We ran r2SCAN on Sc2CuAg (P4/mmm, tetragonal) and found that its bulk modulus K is 92 GPa.